ordered Sr0.5Ca0.5Co2O2 [I422]
functional: r²SCAN
crystal density: 4.568 g cm⁻³
average nearest-neighbour interatomic distance: 2.038 Å
unit-cell edge length a: 6.354 Å
lattice constant c: 7.698 Å
avg. NN distance at the O site (3 neighbors): 1.873 Å